{"formula": "Ni₂Pt₂Al", "sg": "C2/m", "xc": "MACE-MPA-0 (machine-learned potential)", "formation energy per atom [eV/atom]": -0.47}
{"formula": "Cu₃VSSe₃", "sg": "R3m", "xc": "PET-OMAD-S+D3(BJ) (machine-learned potential)", "formation energy per atom [eV/atom]": -0.42}
{"formula": "Ag₄InSn₃Sb₄", "sg": "Pm", "xc": "PET-OMat-S (machine-learned potential)", "formation energy per atom [eV/atom]": 0.05}
{"formula": "InB₃P₃Sb", "sg": "R3m", "xc": "r2SCAN+D4+SOC", "formation energy per atom [eV/atom]": 0.09}